DFT results

## a-SiO$_2$ with OH coverage of 4.1 nm⁻², C atom (in a molecule with no bond to the surface; bonded to 2 H and 2 C; one of 2 alike) of intact adsorbed BuNH2, coverage = 0.69/nm2
r²SCAN ΔSCF on r²SCAN+rVV10 geometries results
remark: not checked against measurements; one small patch, and a learned potential made the glass; the surface is metastable, as it has a lower form
core-level C 1s binding-energy shift (relative to C bonded to 2 H and 2 C in gaseous BuNH2, a mean over 2 such atoms): -0.61 eV
initial-state part of the C 1s shift (relative to C bonded to 2 H and 2 C in gaseous BuNH2, a mean over 2 such atoms): 0.16 eV
final-state (screening) part of the C 1s shift (relative to C bonded to 2 H and 2 C in gaseous BuNH2, a mean over 2 such atoms): -0.77 eV